Simulation summary

orthorhombic zirconium disilicide [Cmcm, No. 63], Al$_{\mathrm{Zr}}$, chemical potentials bounded by the elemental phases or spontaneous vacancy formation, competing compounds not considered by r²SCAN (remark: not checked against measurements) → solution energy of Al under Zr-rich conditions, relative to bulk Al 3.67 eV, solution energy of Al under Si-rich conditions, relative to bulk Al 2.09 eV
amorphous-phase HfAl$_{2}$O$_{5}$, one Kr atom, most stable location in one simulation box, center-to-nearest-atom distance in undisturbed glass: 2.19 Å, shortest contact: Kr···O 2.75 Å by r²SCAN+rVV10 (remark: not checked against measurements; a learned potential made the glass) → insertion energy (from the gas phase, negative when bound) 1.62 eV, change in zero-point energy on dissolution 0.02 eV
trigonal tantalum hemicarbide [P$\bar{3}$m1, No. 164], Ir$_{\mathrm{i}}$ by r²SCAN (remark: not checked against measurements) → Ir defect formation energy (reference: elemental bulk Ir) 5.45 eV
hexagonal titanium [P6$_{3}$/mmc, No. 194], Be$_{\mathrm{i}}$ by RPBE on r²SCAN geometries (remark: not checked against measurements) → Be defect formation energy (reference: elemental bulk Be) 1.61 eV
NbSi2 [P6222], Ir on Si's site, rich limits set by the pure elements or spontaneous vacancies, ignoring other compounds by r²SCAN (remark: not checked against measurements) → solution energy of Ir under Nb-rich conditions, relative to bulk Ir 0.57 eV, solution energy of Ir under Si-rich conditions, relative to bulk Ir 1.37 eV
cubic hafnium carbide [Fm$\bar{3}$m, No. 225], Li$_{\mathrm{Hf}}$, chemical potentials bounded by the elemental phases or spontaneous vacancy formation, competing compounds not considered by RPBE on r²SCAN geometries (remark: not checked against measurements) → solution energy of Li under Hf-rich conditions, relative to bulk Li 5.00 eV, solution energy of Li under C-rich conditions, relative to bulk Li 3.88 eV
Mo3Al [Pm-3n], Ge on Al's site, rich limits set by the pure elements or spontaneous vacancies, ignoring other compounds by r²SCAN (remark: not checked against measurements) → solution energy of Ge under Mo-rich conditions, relative to bulk Ge -0.72 eV, solution energy of Ge under Al-rich conditions, relative to bulk Ge 0.31 eV
interstitial Pb atom in amorphous hydrogenated silicon nitride, a-SiN:H, containing 20 at.% H, q = +3 e, Fermi level in mid-gap, arithmetic mean over the global-minimum sites of the cells by r²SCAN+rVV10 on r²SCAN geometries (remark: not checked against measurements; the glass is a bond-switching model; charge or spin leaves the guest in some cells; the guest binds to a flaw of the glass in some cells) → formation energy in the Pb-rich limit (bulk Pb reference) 4.61 eV, insertion energy relative to an isolated Pb atom 1.51 eV